First-principles data

Calculations on Co₂MnO₆ (#2) with r²SCAN+U+rVV10 yield an in-plane electron effective mass of 5.0 m₀, a conduction-band density-of-states effective mass of 9.8 m₀, a N_c at room temperature of 7.7e+20 per cm³, a separation between the lowest conduction band and the next one of the same spin of 0.19 eV, a valence-band hole effective mass of 2.1 m₀ and an effective mass of holes within the layers of 2.6 m₀.
Calculations on NaPdBr4 (P21/c) with r²SCAN+rVV10 yield an in-plane electron effective mass of 9.6 m₀, a conduction-band density-of-states effective mass of 5.9 m₀, a N_c at room temperature of 3.6e+20 per cm³, a separation between the lowest conduction band and the next one of the same spin of 0.00 eV, a valence-band hole effective mass of 9.7 m₀ and an effective mass of holes within the layers of 13 m₀.
With r²SCAN+rVV10, we obtain for GdPSe3S (P-1) an in-plane electron effective mass of 0.81 m₀, a conduction-band density-of-states effective mass of 1.6 m₀, a N_c at room temperature of 5.2e+19 per cm³, a separation between the lowest conduction band and the next one of the same spin of 0.25 eV, a valence-band hole effective mass of 2.0 m₀ and an effective mass of holes within the layers of 1.8 m₀.
Calculations on Tb(HSeO₃)(SeO₃)·2H₂O (#19) with r²SCAN+rVV10 yield an in-plane electron effective mass of 5.3 m₀, a conduction-band density-of-states effective mass of 7.5 m₀, a N_c at room temperature of 5.2e+20 per cm³, an energy separation to the next conduction band of 0.00 eV, a valence-band hole effective mass of 6.5 m₀ and an effective mass of holes within the layers of 4.5 m₀.
Calculations on Au₂SeBr₃ (#2) with r²SCAN+rVV10 yield an in-plane electron effective mass of 0.39 m₀, a conduction-band density-of-states effective mass of 1.9 m₀, a N_c at room temperature of 6.7e+19 per cm³, an energy separation to the next conduction band of 0.46 eV, a valence-band hole effective mass of 0.77 m₀ and an effective mass of holes within the layers of 0.61 m₀.
With r²SCAN+rVV10, we obtain for InSb₂S₄F (#12) an in-plane electron effective mass of 0.49 m₀, a conduction-band density-of-states effective mass of 0.60 m₀, a N_c at room temperature of 1.2e+19 per cm³, an energy separation to the next conduction band of 0.29 eV, a valence-band hole effective mass of 1.5 m₀ and an effective mass of holes within the layers of 1.2 m₀.
Calculations on InCrSe₃ (#36) with r²SCAN+rVV10 yield an in-plane electron effective mass of 8.0 m₀, a conduction-band density-of-states effective mass of 9.2 m₀, a N_c at room temperature of 7e+20 per cm³, a separation between the lowest conduction band and the next one of the same spin of 0.19 eV, a valence-band hole effective mass of 0.57 m₀ and an effective mass of holes within the layers of 1.1 m₀.
With r²SCAN+rVV10, we obtain for CuSbS₂ (#62) an in-plane electron effective mass of 0.45 m₀, a conduction-band density-of-states effective mass of 1.5 m₀, a N_c at room temperature of 4.7e+19 per cm³, an energy separation to the next conduction band of 0.00 eV, a valence-band hole effective mass of 1.3 m₀ and an effective mass of holes within the layers of 1.3 m₀.
With r²SCAN+rVV10, we obtain for AgReCl₆ (#12) an in-plane electron effective mass of 14 m₀, a conduction-band density-of-states effective mass of 9.3 m₀, a N_c at room temperature of 7.1e+20 per cm³, a separation between the lowest conduction band and the next one of the same spin of 0.68 eV, a valence-band hole effective mass of 2.3 m₀ and an effective mass of holes within the layers of 1.8 m₀.
With r²SCAN+U+rVV10, we obtain for NaVBr₄ (#2) an in-plane electron effective mass of 8.0 m₀, a conduction-band density-of-states effective mass of 6.5 m₀, a N_c at room temperature of 4.2e+20 per cm³, a separation between the lowest conduction band and the next one of the same spin of 0.98 eV, a spin splitting between the conduction band edges of 1.30 eV and a valence-band hole effective mass of 3.0 m₀.
Calculations on C₄H₂CuN₂O₂ (#15) with r²SCAN+rVV10 yield an in-plane electron effective mass of 13 m₀, a conduction-band density-of-states effective mass of 20 m₀, a N_c at room temperature of 2.2e+21 per cm³, a separation between the lowest conduction band and the next one of the same spin of 0.00 eV, a valence-band hole effective mass of 15 m₀ and an effective mass of holes within the layers of 10 m₀.
With r²SCAN+rVV10, we obtain for Zr₂Te₄O₁₁Br₂ (#2) an in-plane electron effective mass of 2.1 m₀, a conduction-band density-of-states effective mass of 3.6 m₀, a N_c at room temperature of 1.7e+20 per cm³, an energy separation to the next conduction band of 0.07 eV, a valence-band hole effective mass of 0.80 m₀ and an effective mass of holes within the layers of 0.72 m₀.
Calculations on MgPu₂Cl₆ (#12) with r²SCAN+rVV10 yield an in-plane electron effective mass of 4.5 m₀, a conduction-band density-of-states effective mass of 5.2 m₀, a N_c at room temperature of 3e+20 per cm³, a separation between the lowest conduction band and the next one of the same spin of 0.00 eV, a spin splitting between the conduction band edges of 0.99 eV and a valence-band hole effective mass of 11 m₀.
With r²SCAN+rVV10, we obtain for Hg2In2ZrCl6 (C2/m) an in-plane electron effective mass of 0.28 m₀, a conduction-band density-of-states effective mass of 0.76 m₀, a N_c at room temperature of 1.7e+19 per cm³, an energy separation to the next conduction band of 0.46 eV, a valence-band hole effective mass of 0.44 m₀ and an effective mass of holes within the layers of 0.31 m₀.
With r²SCAN+rVV10, we obtain for CuUCl6 (C2/m) an in-plane electron effective mass of 1.2 m₀, a conduction-band density-of-states effective mass of 3.3 m₀, a N_c at room temperature of 1.5e+20 per cm³, a separation between the lowest conduction band and the next one of the same spin of 0.09 eV, a spin splitting between the conduction band edges of 0.49 eV and a valence-band hole effective mass of 2.0 m₀.
With r²SCAN+rVV10, we obtain for U(PO₄)F₂ (#59) an in-plane electron effective mass of 20 m₀, a conduction-band density-of-states effective mass of 16 m₀, a N_c at room temperature of 1.7e+21 per cm³, a separation between the lowest conduction band and the next one of the same spin of 0.00 eV, a density of states effective mass of holes of 39 m₀ and a N_V (300 K) of 6.1e+21 per cm³.